Simulation summary

crystal & system & method & remark & result \\
\hline
HCOOH(ads) → CHOH(ads) + O(ads) on Ru(0001) with 2.9 nm⁻² of preadsorbed trimethylenemethane & 1.02 nm² cell, tmm: trimethylenemethane & harmonic transition-state theory on optB88-vdW//rev-vdW-DF2 & the same calculation in rev-vdW-DF2 missed its lab check on clean surfaces' barriers; an adsorbed state may be short-lived; the barrier may be too high, as the path starts above the reactants' lowest state & log10 of the reverse rate constant in s⁻¹ at 300 °C, per site at unit coverages 3.0 \\
cleavage of SiH$_{2}$I$_{2}$* into SiHI$_{2}$* and H* on the (111) face of Ni/Si-terminated NiSi predosed with 1.9 Me-amd per square nanometre & 1.54 nm² cell, Me-amd: N,N'-dimethylacetamidinate & harmonic transition-state theory on rev-vdW-DF2 & this method missed its lab check on clean surfaces' barriers; the layer rearranges into a higher form than its reference, and a lower one may exist; the search may have missed a lower arrangement of the layer; getting through the layer probably has a higher barrier; only an estimate, as no saddle converged & log10 of the reverse rate constant in s⁻¹ at 300 °C, per site at unit coverages 0.5; log10 of the reactive sticking probability at 300 °C, assuming no blocking by the layer -0.2 \\
*CH$_{3}$CH$_{2}$I → *CH$_{2}$CH$_{2}$I + *H on CH$_{2}$CHCHCH$_{2}$*-precovered Mo(110), 1.8 CH$_{2}$CHCHCH$_{2}$* nm⁻² & surface cell area 1.12 nm² & harmonic transition-state theory on RPBE//rev-vdW-DF2 & an adsorbed state may be short-lived; the layer has a lower arrangement that the search missed; the saddle is mainly another motion than the bond's breaking; further bonds break past the saddle & log10 of the reverse rate constant in s⁻¹ at 300 °C, per site at unit coverages 11.2 \\